r2SCAN gives V_In with added H near the a-HfO₂/a-In₂O₃ interface (distance from interface 1 into the amorphous In₂O₃: 0.8 Å) (remark: one site in one model; a metastable level in HSE06; the glass itself may hold the carrier; involves a charge at which the stack's own anions bond to each other; the same calculation in HSE06 missed its lab check) a trap energy E_T − E_V for the +2/+1 transition, with respect to the a-In₂O₃ valence band of 0.51 eV.